First-principles data

Calculations on Mn2GaC MAX phase [P63/mmc] with PET-OMat-S (machine-learned potential) yield an elastic stiffness constant C44 of 98.02 GPa, a Poisson's ratio (Voigt–Reuss–Hill average) of 0.258, a longitudinal sound velocity vl (polycrystalline) of 6.223 km/s, a transverse acoustic velocity vT in polycrystalline form of 3.555 km/s and an elastic-constant Debye temperature TD of 526.4 K.

Calculations on AlGa4Ni6Tl [I4/mmm] with MACE-MPA-0 (machine-learned potential) yield an elastic stiffness constant C44 of 47.55 GPa, a Poisson's ratio (Voigt–Reuss–Hill average) of 0.401, a longitudinal sound velocity vl (polycrystalline) of 4.458 km/s, a transverse acoustic velocity vT in polycrystalline form of 1.815 km/s and an elastic-constant Debye temperature TD of 259.6 K.

Calculations on Al2SSi [I-42d] with PET-MAD-S 1.6 (machine-learned potential) yield an elastic stiffness constant C44 of 43.52 GPa, a Poisson's ratio (Voigt–Reuss–Hill average) of 0.294, a longitudinal sound velocity vl (polycrystalline) of 7.297 km/s, a transverse acoustic velocity vT in polycrystalline form of 3.944 km/s and an elastic-constant Debye temperature TD of 470.7 K.

Calculations on In4PSb3 [P-4m2] with PBEsol yield an elastic stiffness constant C44 of 28.08 GPa, a Poisson's ratio (Voigt–Reuss–Hill average) of 0.302, a HV (empirical estimate) of 3.261 GPa, a longitudinal sound velocity vl (polycrystalline) of 3.709 km/s, a transverse acoustic velocity vT in polycrystalline form of 1.977 km/s and an elastic-constant Debye temperature TD of 206.8 K.

With SevenNet-0 (machine-learned potential), we obtain for Fe5W [P-62m] an elastic stiffness constant C44 of 40.22 GPa, a Poisson's ratio (Voigt–Reuss–Hill average) of 0.381, a longitudinal sound velocity vl (polycrystalline) of 4.645 km/s, a transverse acoustic velocity vT in polycrystalline form of 2.039 km/s and an elastic-constant Debye temperature TD of 300.8 K.

Calculations on NiAlH6 [R-3] with PET-OMat-S (machine-learned potential) yield an elastic stiffness constant C44 of 39.87 GPa, a Poisson's ratio (Voigt–Reuss–Hill average) of 0.097, a longitudinal sound velocity vl (polycrystalline) of 6.011 km/s, a transverse acoustic velocity vT in polycrystalline form of 4.015 km/s and an elastic-constant Debye temperature TD of 653.0 K.

Calculations on Al2As6Ga3Tl [P3m1] with SevenNet-0 (machine-learned potential) yield an elastic stiffness constant C44 of 19.14 GPa, a Poisson's ratio (Voigt–Reuss–Hill average) of 0.326, a longitudinal sound velocity vl (polycrystalline) of 4.109 km/s, a transverse acoustic velocity vT in polycrystalline form of 2.087 km/s and an elastic-constant Debye temperature TD of 237.7 K.

Calculations on Al4BP5 [R3m] with GFN1-xTB (tight binding) yield an elastic stiffness constant C44 of 35.46 GPa, a Poisson's ratio (Voigt–Reuss–Hill average) of 0.298, a HV (empirical estimate) of 5.728 GPa, a longitudinal sound velocity vl (polycrystalline) of 7.544 km/s, a transverse acoustic velocity vT in polycrystalline form of 4.048 km/s and an elastic-constant Debye temperature TD of 498.9 K.

With PET-MAD-S 1.6+D3(BJ) (machine-learned potential), we obtain for Ge5N8Zr [R-3m] an elastic stiffness constant C44 of 135.0 GPa, a Poisson's ratio (Voigt–Reuss–Hill average) of 0.232, a longitudinal sound velocity vl (polycrystalline) of 8.090 km/s, a transverse acoustic velocity vT in polycrystalline form of 4.778 km/s and an elastic-constant Debye temperature TD of 720.3 K.

With SevenNet-0 (machine-learned potential), we obtain for Cd5PbTe6 [R3] an elastic stiffness constant C44 of 6.87 GPa, a Poisson's ratio (Voigt–Reuss–Hill average) of 0.391, a longitudinal sound velocity vl (polycrystalline) of 2.799 km/s, a transverse acoustic velocity vT in polycrystalline form of 1.183 km/s and an elastic-constant Debye temperature TD of 118.4 K.

Calculations on GeScSe3 [R-3] with HSE06+D3(BJ) yield an elastic stiffness constant C44 of 15.20 GPa, a Γ-point frequency of the computational cell's topmost phonon branch of 343.2 cm⁻¹ and a Poisson's ratio (Voigt–Reuss–Hill average) of 0.231.

With MACE-MPA-0 (machine-learned potential), we obtain for CNTaV [P63mc] an elastic stiffness constant C44 of 59.53 GPa, a Poisson's ratio (Voigt–Reuss–Hill average) of 0.332, a longitudinal sound velocity vl (polycrystalline) of 6.236 km/s, a transverse acoustic velocity vT in polycrystalline form of 3.126 km/s and an elastic-constant Debye temperature TD of 483.3 K.

Calculations on MgZr2C [R-3m] with PET-OMAD-S (machine-learned potential) yield an elastic stiffness constant C44 of 34.47 GPa, a Poisson's ratio (Voigt–Reuss–Hill average) of 0.244, a longitudinal sound velocity vl (polycrystalline) of 5.349 km/s, a transverse acoustic velocity vT in polycrystalline form of 3.114 km/s and an elastic-constant Debye temperature TD of 389.6 K.

Calculations on In4Ga3Sb2As5 [R3m] with PBEsol yield an elastic stiffness constant C44 of 25.41 GPa, a Poisson's ratio (Voigt–Reuss–Hill average) of 0.280, a HV (empirical estimate) of 4.309 GPa, a longitudinal sound velocity vl (polycrystalline) of 4.105 km/s, a transverse acoustic velocity vT in polycrystalline form of 2.268 km/s and an elastic-constant Debye temperature TD of 249.2 K.

With PET-OMat-S (machine-learned potential), we obtain for AgGePSe [R3m] an elastic stiffness constant C44 of 20.27 GPa, a Poisson's ratio (Voigt–Reuss–Hill average) of 0.356, a longitudinal sound velocity vl (polycrystalline) of 3.913 km/s, a transverse acoustic velocity vT in polycrystalline form of 1.848 km/s and an elastic-constant Debye temperature TD of 215.2 K.

With PET-OMAD-S (machine-learned potential), we obtain for CaGa2Rh3 [P6/mmm] an elastic stiffness constant C44 of 75.22 GPa, a Poisson's ratio (Voigt–Reuss–Hill average) of 0.294, a longitudinal sound velocity vl (polycrystalline) of 5.283 km/s, a transverse acoustic velocity vT in polycrystalline form of 2.855 km/s and an elastic-constant Debye temperature TD of 370.7 K.

With MACE-MPA-0 (machine-learned potential), we obtain for Ge2HfLaNi2 [P-3m1] an elastic stiffness constant C44 of 51.48 GPa, a Poisson's ratio (Voigt–Reuss–Hill average) of 0.275, a longitudinal sound velocity vl (polycrystalline) of 4.635 km/s, a transverse acoustic velocity vT in polycrystalline form of 2.581 km/s and an elastic-constant Debye temperature TD of 323.6 K.

Calculations on Hg3Zn3S5Se [P3m1] with Stillinger-Weber (force field) yield an elastic stiffness constant C44 of 24.33 GPa, a Poisson's ratio (Voigt–Reuss–Hill average) of 0.344, a longitudinal sound velocity vl (polycrystalline) of 4.348 km/s, a transverse acoustic velocity vT in polycrystalline form of 2.118 km/s and an elastic-constant Debye temperature TD of 249.6 K.

Calculations on Au2CdSiTe4 [I-42m] with PBEsol yield an elastic stiffness constant C44 of 23.56 GPa, a Poisson's ratio (Voigt–Reuss–Hill average) of 0.364, a longitudinal sound velocity vl (polycrystalline) of 3.258 km/s, a transverse acoustic velocity vT in polycrystalline form of 1.504 km/s and an elastic-constant Debye temperature TD of 162.1 K.

Calculations on chalcopyrite AgAlTe2 with PET-OMAD-S (machine-learned potential) yield an elastic stiffness constant C44 of 22.26 GPa, a Poisson's ratio (Voigt–Reuss–Hill average) of 0.346, a longitudinal sound velocity vl (polycrystalline) of 3.583 km/s, a transverse acoustic velocity vT in polycrystalline form of 1.740 km/s and an elastic-constant Debye temperature TD of 187.3 K.

Calculations on Al2BaMg6 [P4/mmm] with PET-OMat-S (machine-learned potential) yield an elastic stiffness constant C44 of 33.90 GPa, a Poisson's ratio (Voigt–Reuss–Hill average) of 0.254, a longitudinal sound velocity vl (polycrystalline) of 5.062 km/s, a transverse acoustic velocity vT in polycrystalline form of 2.907 km/s and an elastic-constant Debye temperature TD of 327.9 K.

Calculations on Pt5W [P-62m] with SevenNet-0 (machine-learned potential) yield an elastic stiffness constant C44 of 44.78 GPa, a Poisson's ratio (Voigt–Reuss–Hill average) of 0.401, a longitudinal sound velocity vl (polycrystalline) of 4.095 km/s, a transverse acoustic velocity vT in polycrystalline form of 1.666 km/s and an elastic-constant Debye temperature TD of 224.2 K.

Calculations on Ag5Sn [C2] with MACE-MPA-0 (machine-learned potential) yield an elastic stiffness constant C44 of 18.45 GPa, a Poisson's ratio (Voigt–Reuss–Hill average) of 0.366, a longitudinal sound velocity vl (polycrystalline) of 3.056 km/s, a transverse acoustic velocity vT in polycrystalline form of 1.407 km/s and an elastic-constant Debye temperature TD of 177.0 K.

With MACE-MPA-0 (machine-learned potential), we obtain for Fe2MnPd [I4/mmm] (remark: not the ground state; doubtful: it relaxed to a cell whose proportions differ from the given one's by over 8%) an elastic stiffness constant C44 of 99.00 GPa, a Poisson's ratio (Voigt–Reuss–Hill average) of 0.272, a longitudinal sound velocity vl (polycrystalline) of 5.329 km/s, a transverse acoustic velocity vT in polycrystalline form of 2.984 km/s and an elastic-constant Debye temperature TD of 420.5 K.